Computed values

crystal; symmetry; system; theory; remark; result
CdHgZn₂Te₃Se; Pm, No. 6; -; PBEsol+D3(BJ); doubtful: it includes the strain energy of another functional's geometry; mixing energy relative to CdHgZn₂Te₄ and CdHgZn₂Se₄ in the Pm structure -3.479 meV per atom
WSSe; P-6m2, No. 187; substitutional molybdenum on the tungsten site (Mo(W)) (next to 6 S), substituted fraction x = 1/8; r²SCAN+D3(BJ); -; substitution energy -0.26 eV
Y6RhIn2; P-62m; neutral Y-on-In antisite, 27-atom cell, from the pure elements; DFT (LDA); doubtful: it includes the strain energy of another functional's geometry; formation enthalpy 1.20 eV
Pb₅Se₂Te₃; Immm, No. 71; (100) face, 6.7 Å thick film; DFT-HSE06; doubtful: the cells may differ in a second way, such as a distortion that only some of them made, so their differences needn't come from the stated change; "mean nearest-neighbor separation 2.863 Å; shortest interatomic contact 2.616 Å"
SrH2PbO2Br2; Cm; N substituting for O (2-fold site), 1 in 16; r²SCAN+rVV10; -; total spin magnetic moment of the cell 1 μB
Ba2Zn4InGe3; P-4m2; -; DFT-r2SCAN; -; D(E) averaged from about 0.4 eV below to about 0.4 eV above E_F 0.260 states/eV per atom
Ni₂AgIn₂; P-3m1, No. 164; -; DFT-r2SCAN; -; formation energy per atom -0.03 eV/atom
Ta₆MoC₇; C2/m, No. 12; -; revTPSS; -; D(E) averaged from about 0.4 eV below to about 0.4 eV above E_F 0.332 states/eV per atom
Ti6Co7; R-3m; -; MEAM (force field); -; "Hill shear modulus 84.56 GPa; Young's modulus E in the Hill approximation 218.0 GPa; elastic stiffness c11 319.3 GPa; elastic stiffness c12 128.9 GPa; elastic stiffness c13 93.25 GPa; elastic stiffness c33 288.5 GPa"
MgCd₂ZnO₄; Cm, No. 8; neutral missing zinc atom (v(Zn)) (site 1 of 2), simulation box of 32 atoms; r²SCAN+D3(BJ); -; "total spin magnetic moment of the cell 1.999 μB; maximum site-projected spin moment 0.623 μB"
beta-nickel monoaluminide; -; substitutional hafnium on the aluminum site (Hf(Al)), x_Hf = 3.12%; BEEF-vdW; -; D(E) averaged from about 0.4 eV below to about 0.4 eV above E_F 0.446 states/eV per atom
Zr₄NbC₄; I4/m, No. 87; (001) face, 4.7 Å thick film; DFT-r2SCAN; -; electron work function 3.31 eV